Computed values

crystal  case  functional  remark  Al 2p3/2 relative binding energy (substrate line set to zero) [eV]
α-Al2O3 (0001) (hydroxylated, bridging OH: 15.3 nm⁻²)  Al atom (bonded to 2 C and Cl, and to O of the surface) of intact adsorbed AlMe2Cl, 0.73 nm⁻² coverage  PBEsol ΔSCF on r2SCAN+rVV10 geometries  its lab check passed, but had no case like this  0.15